First-principles data

1. ordered BaZr0.5Ti0.5O3 (Fm-3m, cubic), neutral lithium interstitial, 40-atom cell: HSE06 calculated HOMO-LUMO energy gap ΔEHL 0.000 eV
2. Cu2SiS3 (Fdd2, orthorhombic), (010) surface, 16.5 Å film: SG4 ionisation energy 5.04 eV
3. SnNb2O6 (C2/c), V substituting for Nb, 1 in 8: HSE06 unit-cell parameter a 17.06 Å, length of lattice vector b 4.845 Å, unit-cell parameter c 5.585 Å, average nearest-neighbor distance at the 6-coordinate dopant site 1.932 Å, relative change in volume per atom -1.249 %
4. IrWHf2O8 (Cmmm, orthorhombic), neutral missing hafnium atom, 24-atom cell: TPSSh (remark: doubtful) calculated maximum bandgap in the neighbourhood of the Fermi energy 0.615 eV